Calculated properties

Q: What does WC give for the (110) surface of CuRh₄ (space group I4/m, #87) (12.6 Å film)?
A: The computed energy gap is 0.00 eV.

Task: estimate the DFT-PBEsol result for the (110) surface of Pt₅Co₃ (space group P4/mmm, #123) (7.6 Å film).
Answer: mean NN distance 2.526 angstrom, slab thickness between the outermost nuclei 5.681 angstrom and shortest interatomic distance 2.498 angstrom

Q: What does r2SCAN+D4 give for the point defect P_{N} (next to 2 Ga and 2 In) in ordered In₀.₂₅Ga₀.₇₅N (space group Pmm2, #25) (1 in 16)?
A: The energy of substitution is 1.87 eV.

Task: estimate the DFT-r2SCAN result for the point defect Li_{Fe} in iron monoboride (FeB) (space group Cmcm, #63) (1 in 12).
Answer: energy of substitution 0.65 eV

Q: What does DFT-PBEsol give for the (110) surface of Al₅Ni₂Co₂Ir (space group P4mm, #99) (8.2 Å film)?
A: The magnetization M is 0.00 Bohr magnetons per atom.

Q: What does DFT-PBEsol give for the (001) surface of VB₃ (space group C2/m, #12) (16.5 Å film)?
A: The WF is 4.45 eV.

Q: What does r2SCAN+SOC give for Sc₂S₂Te (space group Immm, #71)?
A: The hole effective mass m_h* harmonically averaged over directions is 0.298 m_e.

Q: What does rev-vdW-DF2 give for the point defect Va_{Sn}⁰ in Al₂SnO₄ (space group Ama2, #40) (42-atom cell, from the pure elements) (remark: doubtful: it includes the strain energy of another functional's geometry)?
A: The formation energy is 4.75 eV.